DFT results

- Y3Al5O12 garnet, substitutional erbium on the yttrium site (ErY): DD-RSH-CAM distance from the Er atom to its nearest neighbour, O (charge 0) 2.31 Å, displacement of the Er atom from the lattice site (charge 0) 0.00 Å